Within r2SCAN, silicon (space group P6_3/mmc) (hexagonal-diamond structure, in tension along [2-1-10], other stresses relaxed) is found to have an interatomic distance for the most elongated Si–Si neighbor pair under 25.6% tensile strain of 2.602 Å and an interatomic distance for the most elongated Si–Si neighbor pair under 26.2% tensile strain of 2.599 Å.